DFT results

PBEsol predicts that YInP2 in P4/mmm has a lowest optical phonon at the zone centre (negative if imaginary) of 31.30 cm⁻¹. PBEsol gives Ga2AlSb3 in I-4m2 a lowest optical phonon at the zone centre (negative if imaginary) of 48.28 cm⁻¹. SevenNet-0 (machine-learned potential) gives NbSi5C6 in P3m1 a lowest optical phonon at the zone centre (negative if imaginary) of 80.68 cm⁻¹. PET-OMAD-S (machine-learned potential) predicts that RuSb4 in P-1 has a lowest optical phonon at the zone centre (negative if imaginary) of 58.04 cm⁻¹. MACE-MPA-0 (machine-learned potential) predicts that TaCr5N6 in C2/m has a lowest optical phonon at the zone centre (negative if imaginary) of 76.21 cm⁻¹. vdW-DF predicts that rutile titania (+3.6% shear, axes [110] and [001]) has a lowest optical phonon at the zone centre (negative if imaginary) of -155.9 cm⁻¹. SevenNet-0+D3(BJ) (machine-learned potential) predicts that Ba3ZrPb2O9 in P-3m1 has a lowest optical phonon at the zone centre (negative if imaginary) of -80.61 cm⁻¹. MACE-MPA-0 (machine-learned potential) gives TaNbC2 in Pmm2 a lowest optical phonon at the zone centre (negative if imaginary) of 84.99 cm⁻¹. MACE-MPA-0+D3(BJ) (machine-learned potential) predicts that Cu8O3S in P-42m (remark: doubtful: it relaxed to a cell whose proportions differ from the given one's by over 8%) has a lowest optical phonon at the zone centre (negative if imaginary) of 18.48 cm⁻¹. r2SCAN predicts that MoNi in P4/mmm (+0.8% (001) biaxial strain) has a lowest optical phonon at the zone centre (negative if imaginary) of 181.1 cm⁻¹. PET-OMat-S (machine-learned potential) predicts that NbW in Cmmm (uniaxial strain ∥ [010]: -1.5%) has a lowest optical phonon at the zone centre (negative if imaginary) of 147.1 cm⁻¹. PET-OMAD-S (machine-learned potential) predicts that PbZnSSe in R3m has a lowest optical phonon at the zone centre (negative if imaginary) of 43.43 cm⁻¹.